Calculated properties

crystal  system  functional  remark  result
short-circuited TiN(111)/Hf0.5Zr0.5O2(001)/TiN(111) capacitor with a polar Pca2_1 film and Ti-terminated electrodes  8 cation planes thick, ordered alloy, rock-salt TiN strained to fit the film, abrupt single-domain model, polarization counted from cubic fluorite, with 1/2 F added for each outermost cation at its top interface, polarized away from the top interface  r2SCAN+rVV10  the same calculation in HSE06 missed its lab check  n-type SBH (polarization away from the interface) 0.55 eV; electron barrier height for polarization directed toward the interface 0.54 eV; p-type SBH (polarization away from the interface) 4.04 eV; p-type SBH (polarization into the interface) 4.05 eV
short-circuited MoN(0001)/AlN(0001)/MoN(0001) capacitor with a wurtzite film and N-terminated electrodes  8 cation planes thick, NiAs-type MoN strained to fit the film, abrupt single-domain model  RPBE on r2SCAN+rVV10 geometries  the same calculation in HSE06 missed its lab check; an electrode reconstructed  n-type SBH (polarization away from the interface) 2.72 eV; electron barrier height for polarization directed toward the interface 3.44 eV; p-type SBH (polarization away from the interface) 1.64 eV; p-type SBH (polarization into the interface) 0.92 eV
short-circuited Pd(111)/ZrO2(001)/Pd(111) capacitor with a polar Pca2_1 film  8 cation planes thick, fcc Pd strained to fit the film, abrupt single-domain model, polarization counted from cubic fluorite  spin-polarized r2SCAN+rVV10 on geometries relaxed without spin  the same calculation in HSE06 missed its lab check; the electrode is strained by up to 5.9%  n-type SBH (polarization away from the interface) 2.29 eV; electron barrier height for polarization directed toward the interface 2.60 eV; p-type SBH (polarization away from the interface) 2.11 eV; p-type SBH (polarization into the interface) 1.80 eV
short-circuited Mo(110)/Hf0.5Zr0.5O2(001)/Mo(110) capacitor with a polar Pca2_1 film  8 cation planes thick, ordered alloy, bcc Mo strained to fit the film, abrupt single-domain model, polarization counted from cubic fluorite, with 1/2 O removed and 1/2 F added for each outermost cation at its top interface, polarized away from the top interface  LDA on r2SCAN+rVV10 geometries  the same calculation in HSE06 missed its lab check  n-type SBH (polarization away from the interface) 1.26 eV; electron barrier height for polarization directed toward the interface 1.14 eV; p-type SBH (polarization away from the interface) 2.73 eV; p-type SBH (polarization into the interface) 2.85 eV
wurtzite Al0.67Sc0.33N(0001) film sandwiched between Ti-terminated TiN(111) electrodes under short-circuit conditions  8 cation planes thick, ordered alloy with zigzag chains of the rarer cation, rock-salt TiN strained to fit the film, abrupt single-domain model, with 1 N added for each outermost cation at its top interface, polarized toward the top interface  r2SCAN+rVV10  the same calculation in HSE06 missed its lab check; the electrode is strained by up to 5.6%  n-type SBH (polarization away from the interface) 0.66 eV; electron barrier height for polarization directed toward the interface 2.04 eV; p-type SBH (polarization away from the interface) 2.72 eV; p-type SBH (polarization into the interface) 1.34 eV
Al(111)/wz-Al0.67Sc0.33N(0001)/Al(111) heterostructure under short-circuit conditions  8 cation planes thick, ordered alloy with zigzag chains of the rarer cation, fcc Al strained to fit the film, abrupt single-domain model, with 1 N removed and 1 O added for each outermost cation at its top interface, polarized away from the top interface  PBEsol on r2SCAN+rVV10 geometries  the same calculation in HSE06 missed its lab check  n-type SBH (polarization away from the interface) 0.40 eV; electron barrier height for polarization directed toward the interface 0.86 eV; p-type SBH (polarization away from the interface) 2.51 eV; p-type SBH (polarization into the interface) 2.06 eV
short-circuited V(110)/HfO2(001)/V(110) capacitor with a polar Pca2_1 film  8 cation planes thick, bcc V strained to fit the film, abrupt single-domain model, polarization counted from cubic fluorite  r2SCAN+rVV10  the same calculation in HSE06 missed its lab check  n-type SBH (polarization away from the interface) 1.36 eV; electron barrier height for polarization directed toward the interface 0.99 eV; p-type SBH (polarization away from the interface) 3.59 eV; p-type SBH (polarization into the interface) 3.96 eV
short-circuited VN/o-HfO2/VN heterostructure (polar Pca2_1 phase, V-terminated electrodes, all layers (111)-oriented)  6 cation planes thick, rock-salt VN strained to fit the film, abrupt single-domain model, polarization counted from cubic fluorite  RPBE on r2SCAN+rVV10 geometries  the same calculation in HSE06 missed its lab check; the electrode is strained by up to 7.3%; an electrode reconstructed  n-type SBH (polarization away from the interface) 1.27 eV; electron barrier height for polarization directed toward the interface 1.43 eV; p-type SBH (polarization away from the interface) 3.28 eV; p-type SBH (polarization into the interface) 3.13 eV
a shorted capacitor of polar (Pca21) HfO2 (001) between Si-ended NiSi2(001) electrodes  8 cation planes thick, fluorite-type NiSi2 strained to fit the film, abrupt single-domain model, polarization counted from cubic fluorite  LDA on r2SCAN+rVV10 geometries  the same calculation in HSE06 missed its lab check; the electrode is strained by up to 6.7%; an electrode reconstructed  n-type SBH (polarization away from the interface) 1.44 eV; electron barrier height for polarization directed toward the interface 1.29 eV; p-type SBH (polarization away from the interface) 2.83 eV; p-type SBH (polarization into the interface) 2.98 eV
slab of Pca2_1 ZrO2(111) in contact on both sides with the (111) surface of short-circuited rhodium electrodes  6 cation planes thick, fcc Rh strained to fit the film, abrupt single-domain model, polarization counted from cubic fluorite  HSE06 band edges on the r2SCAN+rVV10 line-up  this method missed its lab check  n-type SBH (polarization away from the interface) 2.30 eV; electron barrier height for polarization directed toward the interface 2.42 eV; p-type SBH (polarization away from the interface) 3.22 eV; p-type SBH (polarization into the interface) 3.10 eV
Pd(111)/wz-GaN(0001)/Pd(111) heterostructure under short-circuit conditions  8 cation planes thick, fcc Pd strained to fit the film, abrupt single-domain model  PBEsol with a finer k-mesh on r2SCAN+rVV10 geometries  the same calculation in HSE06 missed its lab check; in GaN, electron barriers came out too high and hole barriers too low  n-type SBH (polarization away from the interface) 1.26 eV; electron barrier height for polarization directed toward the interface 1.07 eV; p-type SBH (polarization away from the interface) 0.66 eV; p-type SBH (polarization into the interface) 0.84 eV
short-circuited Pt(001)/PbTiO3(001)/Pt(001) capacitor with a tetragonal P4mm film  17 cation planes thick, ending in TiO2, fcc Pt strained to fit the film, abrupt single-domain model, with Nb in place of all the outermost cations at its top interface, polarized away from the top interface  r2SCAN+rVV10  the same calculation in HSE06 missed its lab check  n-type SBH (polarization away from the interface) 0.39 eV; electron barrier height for polarization directed toward the interface 0.57 eV; p-type SBH (polarization away from the interface) 1.66 eV; p-type SBH (polarization into the interface) 1.48 eV
a shorted capacitor of tetragonal (P4mm) BaTiO3 (001) between Al(001) electrodes  17 cation planes thick, ending in TiO2, fcc Al strained to fit the film, abrupt single-domain model  HSE06 band edges on the r2SCAN+rVV10 line-up  this method missed its lab check; carriers spilled into the film in r2SCAN+rVV10, so barriers and fields reflect a pinned band edge, not the interface  n-type SBH (polarization away from the interface) 0.17 eV; electron barrier height for polarization directed toward the interface 0.18 eV; p-type SBH (polarization away from the interface) 3.15 eV; p-type SBH (polarization into the interface) 3.14 eV
a shorted capacitor of polar (Pca21) Hf0.5Zr0.5O2 (001) between Rh(110) electrodes  8 cation planes thick, ordered alloy, fcc Rh strained to fit the film, abrupt single-domain model, polarization counted from cubic fluorite  HSE06 band edges on the r2SCAN+rVV10 line-up  this method missed its lab check  n-type SBH (polarization away from the interface) 2.81 eV; electron barrier height for polarization directed toward the interface 2.92 eV; p-type SBH (polarization away from the interface) 2.95 eV; p-type SBH (polarization into the interface) 2.85 eV
short-circuited Pt(001)/PbZr0.5Ti0.5O3(001)/Pt(001) capacitor with a tetragonal P4mm film  17 cation planes thick, ending in (Zr,Ti)O2, ordered alloy, fcc Pt strained to fit the film, abrupt single-domain model  TASK on r2SCAN+rVV10 geometries  the same calculation in HSE06 missed its lab check  n-type SBH (polarization away from the interface) 1.79 eV; electron barrier height for polarization directed toward the interface 1.28 eV; p-type SBH (polarization away from the interface) 1.62 eV; p-type SBH (polarization into the interface) 2.13 eV
shorted MIM structure with ruthenium-terminated RuAl(001) plates and a (001)-oriented P4mm BaTiO3 insulator  17 cation planes thick, ending in BaO, CsCl-type RuAl strained to fit the film, abrupt single-domain model  PBEsol with a finer k-mesh on r2SCAN+rVV10 geometries  the same calculation in HSE06 missed its lab check; the electrode is strained by up to 5.9%; carriers spilled into the film in r2SCAN+rVV10, so barriers and fields reflect a pinned band edge, not the interface  n-type SBH (polarization away from the interface) 0.05 eV; electron barrier height for polarization directed toward the interface -0.12 eV; p-type SBH (polarization away from the interface) 1.77 eV; p-type SBH (polarization into the interface) 1.94 eV
short-circuited W(110)/Hf0.5Zr0.5O2(001)/W(110) capacitor with a polar Pca2_1 film  10 cation planes thick, ordered alloy, bcc W strained to fit the film, abrupt single-domain model, polarization counted from cubic fluorite  LDA on r2SCAN+rVV10 geometries  the same calculation in HSE06 missed its lab check  n-type SBH (polarization away from the interface) 1.25 eV; electron barrier height for polarization directed toward the interface 1.57 eV; p-type SBH (polarization away from the interface) 2.74 eV; p-type SBH (polarization into the interface) 2.42 eV
a shorted capacitor of polar (Pca21) Hf0.5Zr0.5O2 (001) between W-ended WN(0001) electrodes  8 cation planes thick, ordered alloy, NiAs-type WN strained to fit the film, abrupt single-domain model, polarization counted from cubic fluorite  spin-polarized r2SCAN+rVV10 on geometries relaxed without spin  the same calculation in HSE06 missed its lab check; the electrode is strained by up to 7.2%  n-type SBH (polarization away from the interface) 2.12 eV; electron barrier height for polarization directed toward the interface 2.05 eV; p-type SBH (polarization away from the interface) 2.50 eV; p-type SBH (polarization into the interface) 2.57 eV
short-circuited CoSi2/o-Hf0.5Zr0.5O2/CoSi2 heterostructure (polar Pca2_1 phase, Si-terminated electrodes, all layers (111)-oriented)  6 cation planes thick, ordered alloy, fluorite-type CoSi2 strained to fit the film, abrupt single-domain model, polarization counted from cubic fluorite  RPBE on r2SCAN+rVV10 geometries  the same calculation in HSE06 missed its lab check  n-type SBH (polarization away from the interface) 1.31 eV; electron barrier height for polarization directed toward the interface 1.34 eV; p-type SBH (polarization away from the interface) 2.86 eV; p-type SBH (polarization into the interface) 2.83 eV
wurtzite Al0.67Sc0.33N(0001) film sandwiched between Si-terminated NiSi2(111) electrodes under short-circuit conditions  8 cation planes thick, ordered alloy with zigzag chains of the rarer cation, fluorite-type NiSi2 strained to fit the film, abrupt single-domain model  PBEsol on r2SCAN+rVV10 geometries  the same calculation in HSE06 missed its lab check  n-type SBH (polarization away from the interface) 0.94 eV; electron barrier height for polarization directed toward the interface 1.03 eV; p-type SBH (polarization away from the interface) 1.87 eV; p-type SBH (polarization into the interface) 1.78 eV
wurtzite Al0.75Y0.25N(0001) film sandwiched between Si-terminated CoSi2(111) electrodes under short-circuit conditions  8 cation planes thick, ordered alloy with zigzag chains of the rarer cation, fluorite-type CoSi2 strained to fit the film, abrupt single-domain model  RPBE on r2SCAN+rVV10 geometries  the same calculation in HSE06 missed its lab check; an electrode reconstructed  n-type SBH (polarization away from the interface) 0.72 eV; electron barrier height for polarization directed toward the interface 1.26 eV; p-type SBH (polarization away from the interface) 2.14 eV; p-type SBH (polarization into the interface) 1.60 eV
a shorted capacitor of tetragonal (P4mm) KNbO3 (001) between Pt(001) electrodes  17 cation planes thick, ending in NbO2, fcc Pt strained to fit the film, abrupt single-domain model  HSE06 band edges on the r2SCAN+rVV10 line-up  this method missed its lab check; sensitive to the k-mesh; carriers spilled into the film in r2SCAN+rVV10, so barriers and fields reflect a pinned band edge, not the interface  n-type SBH (polarization away from the interface) 0.27 eV; electron barrier height for polarization directed toward the interface -0.25 eV; p-type SBH (polarization away from the interface) 2.64 eV; p-type SBH (polarization into the interface) 3.16 eV
shorted capacitor of monoclinic (P21/c) ZrO2 (001) between Si-ended CoSi2(001) electrodes  8 cation planes thick, clamped to the polar phase's lattice, twofold axis a along the polar phase's long axis, fluorite-type CoSi2 strained to fit the film, abrupt single-domain model  TASK on r2SCAN+rVV10 geometries  the same calculation in HSE06 missed its lab check  electron injection barrier (average of top and bottom contacts) 1.04 eV; two-interface average hole barrier Φh 3.98 eV
CoAl(110)/FE-ZrO2(001) (Pca2_1)/CoAl(110) junction at zero bias (short circuit)  8 cation planes thick, CsCl-type CoAl strained to fit the film, abrupt single-domain model, polarization counted from cubic fluorite  r2SCAN+rVV10  the same calculation in HSE06 missed its lab check; the electrode is strained by up to 6.5%; sensitive to spin  n-type SBH (polarization away from the interface) 1.24 eV; electron barrier height for polarization directed toward the interface 2.02 eV; p-type SBH (polarization away from the interface) 3.18 eV; p-type SBH (polarization into the interface) 2.40 eV